{"formula": "orthorhombic InSb2Al2P5", "sg": "No. 20", "xc": "SevenNet-0 (machine-learned potential)", "cell volume per atom [Å³ per atom]": 24.8}
{"formula": "orthorhombic ordered Ba0.5Sr0.5Al2S4", "sg": "No. 21", "xc": "HSE06", "largest Sr–ligand distance in the first coordination shell [Å]": 3.211}
{"formula": "Pb5CdSe3Te3", "sg": "P3m1", "case": "-3% biaxial strain in the (11-20) plane", "xc": "PBEsol", "strain energy [meV/atom]": 14.60, "average in-plane normal stress (+ tensile, − compressive) [GPa]": -2.717}
{"formula": "hexagonal Mo2NbSe4Te2", "sg": "No. 187", "xc": "rev-vdW-DF2", "cell volume per atom [Å³ per atom]": 23.0}
{"formula": "Mg2Cd2S2TeSe", "sg": "Pm", "xc": "mTASK", "median energy of optical transitions [eV]": 8.000}
{"formula": "monoclinic Ni2Co2PtFe2", "sg": "No. 12", "case": "on the lattice of Fe2PtPd2Ni2", "xc": "PBEsol+DMFT", "maximum long-time d-shell magnetic moment in the paramagnetic phase [μ_B]": 2.635, "instantaneous d-shell moment (maximum over sites) [μ_B]": 2.837}
{"formula": "hexagonal GaW2C", "sg": "No. 194", "xc": "HSE06", "B0 [GPa]": 231}
{"formula": "cubic GaScBr6", "sg": "No. 225", "xc": "r2SCAN", "formation enthalpy [eV atom⁻¹]": -1.28}
{"formula": "tetragonal GaPu3", "sg": "No. 99", "xc": "PET-OMat-S (machine-learned potential)", "cell volume per atom [Å³ per atom]": 20.9}
{"formula": "cubic Co2MnGe", "sg": "No. 225", "case": "+3% biaxial strain in the (001) plane", "xc": "r2SCAN", "D(E) averaged from about 0.2 eV below to about 0.2 eV above EF [states/eV per atom]": 0.358, "mean Fermi speed [10⁵ m/s]": 5.002, "spin polarization near EF [%]": 66.70, "largest local magnetic moment (spin contribution) [μ_B]": 3.296, "mL (most magnetic element) [μ_B]": 0.012, "strain energy [meV/atom]": 17.67, "experiment": "unstrained Co2MnGe (L21, Fm-3m): ordered moment 3.6 μB (for Mn)"}
{"formula": "Au2Ni2In2BiSb", "sg": "Pm", "xc": "PBEsol", "calculated band gap [eV]": 0.00}
{"formula": "CH7P7O4", "sg": "Pc", "xc": "r2SCAN", "calculated lowest direct band-gap energy E_dir [eV]": 1.590}